{"formula": "Mn3FeB4", "sg": "Pm", "xc": "DFT-r2SCAN", "C11 [GPa]": 483, "C12 [GPa]": 121, "C13 [GPa]": 90.0, "C22 [GPa]": 540, "C23 [GPa]": 161, "C33 [GPa]": 367}
{"formula": "ScGeTe3", "sg": "P21/m", "xc": "r2SCAN+rVV10", "C11 [GPa]": 68.3, "C12 [GPa]": 29.4, "C13 [GPa]": 30.8, "C22 [GPa]": 62.4, "C23 [GPa]": 25.9, "C33 [GPa]": 50.2}
{"formula": "SrPtSn", "sg": "Pnma", "xc": "DFT-r2SCAN", "C11 [GPa]": 116, "C12 [GPa]": 41.8, "C13 [GPa]": 60.8, "C22 [GPa]": 130, "C23 [GPa]": 66.6, "C33 [GPa]": 113}
{"formula": "NiMnPdS4", "sg": "Imma", "xc": "DFT-r2SCAN", "C44 [GPa]": 36.8, "C55 [GPa]": 30.0, "C66 [GPa]": 28.5}